Simulation summary

r2SCAN+rVV10 run on Ge(100)-(2×1), with one H on each dimer atom, etch step (*Ge)2(*GeH)Ge• + HF(g) → (*Ge)2(*GeH)GeF + H(g) (the dangling bond taking F from HF), 1.28 nm² cell finished: product Ge-F bond length (new bond) = 1.77 Å